Computed values

## amorphous Ga-Zn-O with Ga:Zn = 1:1, O atom (bonded to 1 Ga and 2 Zn at 1.82 to 1.95 Å) (the 2nd highest in coupling of 3 such), quenched sample no. 5, free of defects
r²SCAN with semicore states results
remark: such values missed their lab check; a learned potential made the glass
quadrupole coupling C_Q of ¹⁷O: 4.47 MHz